Computed values

crystal; symmetry; system; theory; remark; result
regular Si–Si bond with 2 extra Cl near the interface of Si(001) capped by SiO2 (model 2); -; at a depth of 1.9 Å in the Si from interface 1; HSE; "one site in one model; its depth differs with its charge; not checked against measurements"; "E(products) − E(reactants) for passivation by atom exchange with molecular Cl2, with ε_F at silicon midgap -1.36 eV; passivation reaction energy (negative if exothermic) from 2 HCl, releasing H2 (Fermi level at mid-gap of Si) 0.60 eV"
cobalt silicide CoSi2; Fm-3m; randomly placed interstitial C atoms, 5.8 per 100 lattice sites, initial site selected by a machine-learning potential; GGA-PBEsol; "the interstitials may not be on their most stable site; many defects may have changed form on relaxing; not fully relaxed"; "per-interstitial energy change on starting instead near Co sites, with the Co atoms moved between the sites -0.07 eV; energy change per interstitial when started instead from the DFT-search site -0.21 eV"
hydroxylated anatase TiO2(001) at a terminal OH coverage of 4.7 nm⁻²; -; "surface Ti atom (bonded to 5 O, and to S of the adsorbate; 1.6 Å below the adsorbate-free surface's top heavy atom) beside intact adsorbed MeSH, surface coverage 0.78 nm⁻²"; r²SCAN on r²SCAN+rVV10 geometries; the real surface's full reconstruction is left out; "ground-state partial charge on Ti from Bader analysis 2.29 e; Bader atomic charge q(Ti) in the core-hole final state, hole charge counted 2.07 e"
low quartz (SiO2); -; Ga-on-Si substitution neighboring a Mg-on-Si substitution, charge 0, spin 1/2, about C1 symmetry, nucleus: Ga with 4 O at 1.74 to 2.21 Å, part of the defect, 3.55 Å from the atom with the most spin; r²SCAN on HSE06 geometries; "the isotropic part lacks core polarization; in a test radical the isotropic part was over 25% off the all-electron value"; "gallium-69 contact hyperfine constant -0.69 MHz; ⁶⁹Ga anisotropic hyperfine parameter b (A∥ = a + 2b) 0.33 MHz"
bare ruthenium (0001) substrate; -; "band of the C-C stretch of CH bonded to two C and Ru (mixed with the skeletal bend at Ru bonded to two C and 9 Ru; the 4th highest in wavenumber of 5 such; one mode per cell) at the reacting site after the step RuCp2 → Ru(C5H5)* + C5H5*, in-plane cell area of 1.0 nm²"; GGA-PBEsol; "not checked against measurements; the product may have lower forms"; I_IR per cell (E ⊥ surface) 1.0 km/mol
chlorine-passivated silicon (111) surface; -; reaction GeH2(g) + Cl* → GeH2Cl* (insertion in a surface bond) at a surface Si atom, in-plane supercell area of 1.15 nm²; r²SCAN+rVV10; not checked against measurements; "E_ads before reaction (negative = bound) -0.34 eV; reaction energy ΔE (separated reactants → product) -1.84 eV"
the reaction SiHCl3* → SiHCl2* + Cl* on Si-terminated Mo3Si(110) precovered with 8.9 Si per nm²; -; 1.35 nm² cell; rev-vdW-DF2; "this method missed its lab check on clean surfaces' barriers; it binds differently on the clean surface; the clean surface's value is doubtful"; ΔE_TS relative to the clean surface (gas-phase reference for both) 0.70 eV
pristine MgO (100) facet; -; "surface Mg atom (bonded to 5 O, and to O of the adsorbate; 0.1 Å above the adsorbate-free surface's top heavy atom) beside intact adsorbed iPrOH, surface coverage 0.71 nm⁻²"; r²SCAN ΔSCF on r²SCAN+rVV10 geometries; its calibration, in a metal, may not carry over; Mg 2p3/2 BE (vs. E_vac of the adsorbate-free surface, one-point calibration to experiment) 53.68 eV
monoclinic HfO2; -; In-on-Hf substitution neighboring an In-on-Hf substitution, charge -1, spin 1/2, about C1 symmetry, nucleus: Hf with 7 O at 2.01 to 2.26 Å, 3.65 Å from the atom with the most spin; HSE; this charge is never the stable one; "net spin within the atom's Voronoi cell -0.001 electrons; d-orbital spin population in the atom's PAW sphere -0.001 electrons"
the aqueous cleavage of the Ge-Si bond of Ge(SiH3)(OH)2-SiH3 (a cluster model of SiGe) by water; -; 4 further explicit waters, in pure water, associative path; PBE0-D3(BJ)/SMD//B3LYP-D4; "this method missed its lab check; the change with temperature is unreliable; ωB97M-V's barriers for Ge and SiGe are far above those from measured etch rates"; "decadic logarithm of the Eyring–Polanyi rate per bond in s⁻¹ at 80 °C in neat water -10.2; decadic logarithm of the Eyring–Polanyi rate per bond in s⁻¹ at 160 °C in neat water -7.8"
a-Ga-Zn-O (cation ratio Ga:Zn = 1:1); -; "O atom (bonded to 1 Ga and 2 Zn; 3.81 Å from the defect) at an O vacancy with one H 3.9 Å away (charge -1; as H on metal; the missing O was bonded to 3 Ga; the metals nearest to the vacant site are Ga at 1.3 Å, Ga at 1.5 Å, Zn at 1.8 Å, Zn at 3.2 Å and Zn at 3.3 Å)"; LAK on r²SCAN geometries; "such values missed their lab check; a learned potential made the glass; metals trap two of the electrons"; nuclear quadrupole coupling constant C_Q of ¹⁷O 4.07 MHz
nickel silicide NiSi2; Fm-3m; vacancy-mediated Pd diffusion, replacing silicon, with a silicon-site vacancy as its partner; optB86b-vdW on r²SCAN geometries; "not checked against measurements; a lower, disordered structure isn't counted; may not be converged with the cell's size"; solute–vacancy binding energy (positive = attractive) -0.32 eV